DFT results

Q: What does MS-B86bl give for B3 C5 Ce3 U1 (No. 25)?
A: The density of electronic states g(E) within roughly 0.4 eV on either side of the Fermi level is 0.810 states/eV per atom.

Task: estimate the DFT-PBEsol result for a (100) slab of Al1 Cu2 Ni1 (No. 139) (t_film = 3.5 Å).
Answer: surface formation energy 2.04 J m-2

Q: What does r²SCAN+SOC give for a neutral C vacancy (next to 4 Nb and 2 Ta) in TiNb4TaC6 (P1) (36-atom cell, from the pure elements) (remark: doubtful: it includes the strain energy of another functional's geometry)?
A: The defect formation enthalpy ΔHf is 0.38 eV.

Q: What does DFT-r2SCAN give for C1 Ge5 Si2 (No. 35) (remark: doubtful)?
A: The density of electronic states g(E) within roughly 0.4 eV on either side of the Fermi level is 0.064 states/eV per atom.

Task: estimate the HISS+SOC result for a (101) slab of Co1 Nb2 (No. 140) (t_film = 5.7 Å).
Answer: calculated band gap 0.00 eV

Q: What does DFT-PBEsol give for the (010) surface of Ta3Nb2C5 (Immm) (4.4 Å film)?
A: The surface formation energy is 1.95 J m-2.

Q: What does DFT-PBEsol give for a neutral phosphorus vacancy (site 3 of 7) in Al1 As1 In7 P7 (No. 6) (32 atoms per supercell, pure elements as reference)?
A: The defect formation enthalpy ΔHf is 2.47 eV.

Task: estimate the rVV10 result for Co3 Mg1 Ti2 (No. 123).
Answer: cell volume per atom 13.6 Å³ per atom

Q: What does DFT-PBEsol give for Li substituting for Mg in CaMg2Y3 (P4/mmm) (1 in 8)?
A: The ΔE_sub is 0.53 eV.

Task: estimate the SevenNet-l3i5 (machine-learned potential) result for ZrPtZn2 (F-43m).
Answer: c11 105.5 GPa, c12 113.4 GPa and c44 -74.53 GPa

Task: estimate the PET-OMat-S (machine-learned potential) result for Ag5 Au4 (No. 139).
Answer: GH 22.60 GPa, aggregate Young's modulus Y (VRH) 63.36 GPa, c11 145.8 GPa, c12 80.11 GPa, c13 98.40 GPa and c33 124.3 GPa

Q: What does HISS give for a chlorine substitutional on oxygen (4-fold site) in Ca1 Mo1 O6 Sc2 (No. 146) (1 in every 24 substituted)?
A: The calculated largest gap near EF is 2.744 eV, the calculated electronic gap between occupied and empty levels is 2.744 eV, the cell spin magnetic moment is 9 μB and the maximum atom-resolved spin moment is 1.930 μB.